DFT results

Calculations on the monoclinic MgSiO3 (100) surface (space group C2/m, #12) (6.2 Å film) with DFT-PBEsol yield a calculated band gap of 4.89 eV. In the lab, bulk MgSiO3 (enstatite, Pbca) shows a band gap of 8.8 eV (300 K, normal-incidence specular reflectance).

With DFT-PBE, we obtain for the In_Pb defect in galena (PbS) (1 in 16) a lattice constant a of 5.997 Å, a mean distance from the doped site to its 6 nearest neighbours of 2.936 Å and a change in volume per atom of -0.850 %.